Task: estimate the rev-vdW-DF2 result for CHCHCHCH on the mixed hafnium/nitrogen-terminated HfN (100) surface.
Answer: minimum adsorbate–surface C–Hf distance 2.28 Å, longest carbon-hydrogen bond length in the adsorbate 1.11 Å and max. C-C bond length (adsorbate) 1.45 Å